Calculated properties

HfZr7Pt2Cu2 (Cm) | r2SCAN meta-GGA | cell volume per atom 19.6 Å3/atom
monoclinic Co₄NiPt₄Cu (Cm, no. 8) | r2SCAN meta-GGA | density of states within about 0.4 eV of the Fermi energy 0.855 states/eV per atom | spin polarization P close to the Fermi level -59.53 % | maximum local spin moment 2.153 μB | formation energy referenced to the Cm phases of Co₄Ni₅Cu and Co₄Pt₅Cu -16.04 meV/atom
2H-ScCuO₂, Cu-site vanadium, 5.56% V | HSEsol | computed energy gap between occupied and unoccupied states 1.545 eV | total magnetic moment per cell 2 μB | maximum local spin moment 1.492 μB
cubic Ir₂ZnGa (Fm-3m, no. 225), Ga-site In (In_Ga), 1 in 8 | optB88-vdW (remark: doubtful: it includes the strain energy of another functional's geometry) | substitution energy E_sub 1.05 eV